Relaxed structures from a DFT study of gaseous CoH(iPr-amd); name: (N,N'-diisopropylacetamidinato)hydridocobalt

They can include metastable forms and fragments. An ion may have rearranged or come apart. Learned potentials proposed many of the starting structures.

The neutral form of CoH(iPr-amd) (8 C, 1 Co, 18 H and 2 N atoms, quartet), relaxed in ωB97X-D3(BJ):
29
pbc="F F F"
Co -0.986 1.818 0.166
H -1.922 3.086 0.41
C -2.389 -1.706 -1.344
C -2.102 -1.29 0.102
C -3.377 -0.837 0.812
N -1.138 -0.205 0.155
C 0.175 -0.334 0.023
C 0.909 -1.644 -0.116
N 0.779 0.852 -0.001
C 2.218 1.04 -0.071
C 2.508 2.332 -0.834
C 2.834 1.077 1.332
H -1.472 -2.049 -1.85
H -3.129 -2.522 -1.387
H -2.786 -0.848 -1.911
H -1.708 -2.168 0.647
H -3.163 -0.56 1.856
H -3.798 0.048 0.308
H -4.138 -1.632 0.808
H 1.315 -1.736 -1.135
H 1.756 -1.687 0.583
H 0.253 -2.501 0.073
H 2.678 0.205 -0.632
H 2.05 3.19 -0.314
H 3.591 2.516 -0.911
H 2.087 2.286 -1.85
H 3.926 1.216 1.286
H 2.402 1.91 1.91
H 2.628 0.145 1.883

The cation of CoH(iPr-amd) (8 C, 1 Co, 18 H and 2 N atoms, charge +1, quintet), relaxed in ωB97X-D3(BJ):
29
pbc="F F F"
Co -0.957 1.832 0.235
H -1.076 3.327 -0.152
C 1.125 1.284 3.134
C 1.484 0.393 1.949
C 2.796 0.82 1.272
N 0.421 0.492 0.959
C 0.059 -0.482 0.117
C 0.647 -1.856 0.031
N -0.955 -0.028 -0.633
C -1.627 -0.803 -1.666
C -3.107 -0.427 -1.669
C -0.943 -0.482 -3.005
H 0.176 0.973 3.596
H 1.911 1.224 3.901
H 1.04 2.336 2.817
H 1.57 -0.654 2.283
H 3.05 0.166 0.424
H 2.721 1.856 0.907
H 3.613 0.769 2.005
H -0.048 -2.587 0.475
H 0.805 -2.137 -1.019
H 1.604 -1.921 0.56
H -1.514 -1.877 -1.448
H -3.234 0.644 -1.893
H -3.637 -1.001 -2.444
H -3.578 -0.648 -0.7
H -1.438 -1.05 -3.806
H -1.029 0.591 -3.234
H 0.123 -0.755 -2.996

The anion of CoH(iPr-amd) (8 C, 1 Co, 18 H and 2 N atoms, charge -1, triplet), relaxed in ωB97X-D3(BJ):
29
pbc="F F F"
Co -1.345 1.723 -0.856
H -2.636 2.653 -1.16
C -2.843 -2.135 -0.804
C -1.576 -1.914 0.029
C -1.893 -2.025 1.529
N -1.042 -0.614 -0.297
C 0.22 -0.289 -0.17
C 1.309 -1.249 0.296
N 0.514 0.974 -0.499
C 1.826 1.548 -0.31
C 2.072 2.595 -1.399
C 1.958 2.186 1.082
H -2.604 -2.084 -1.878
H -3.31 -3.112 -0.586
H -3.567 -1.332 -0.591
H -0.872 -2.736 -0.229
H -0.979 -1.912 2.134
H -2.584 -1.215 1.815
H -2.359 -2.996 1.78
H 2.09 -1.346 -0.474
H 1.794 -0.869 1.209
H 0.914 -2.25 0.511
H 2.623 0.782 -0.407
H 1.28 3.361 -1.355
H 3.055 3.085 -1.28
H 2.022 2.129 -2.396
H 2.949 2.654 1.232
H 1.177 2.955 1.201
H 1.805 1.435 1.875
